* rhombohedral AlSi₂As (R3m, no. 160), (112̄0) facet: r2SCAN γ_surf 1.19 J/m²